First-principles data

| Compound | System | Method | Remark | Result |
|---|---|---|---|---|
| Si₀.₅Ge₀.₅(100)-(2×1):H (one H per dimer atom) | etch step (*Ge)(*GeH)(*Si)SiH + H2O(g) → (*Ge)(*GeH)SiH(OH) + *SiH (H2O breaking the Si-Si back bond), target Si bound before the step to H at 1.49 Å, another Si at 2.36 Å and two Ge neighbours at 2.40 and 2.45 Å, 2.36 Å bond severed, in-plane cell area 1.22 nm² | transition-state theory on HSE06-D3(BJ)//r2SCAN+rVV10 | r2SCAN+rVV10 missed its lab check on barriers; one random arrangement of the alloy | decadic logarithm of the barrier-crossing frequency per vacant site in s⁻¹ from the gas at 1 Torr and 25 °C -19.9; decadic logarithm of the barrier-crossing frequency per vacant site in s⁻¹ from the gas at 1 Torr and 250 °C -10.4; decadic logarithm of the barrier-crossing frequency per vacant site in s⁻¹ from the gas at 1 Torr and 600 °C -5.2; log10 of the rate constant in s⁻¹ for reaction from the adsorbed state at 25 °C -14.0; log10 of the rate constant in s⁻¹ for reaction from the adsorbed state at 250 °C -3.3 |
| Si(111) with one H bonded to every outermost Si atom | etch step (*Si)3SiH + HCl(g) → (*Si)3SiCl + H2(g) (HCl replacing H), 1.15 nm² surface cell | transition-state theory on r2SCAN+rVV10 | this method missed its lab check on barriers | common logarithm of the reaction frequency per free site in s⁻¹ at 25 °C, gas supplied at 1 Torr -17.1; common logarithm of the reaction frequency per free site in s⁻¹ at 250 °C, gas supplied at 1 Torr -8.4; common logarithm of the reaction frequency per free site in s⁻¹ at 600 °C, gas supplied at 1 Torr -3.6; log10 of the rate constant (s⁻¹) from the adsorbed state at 25 °C -9.8 |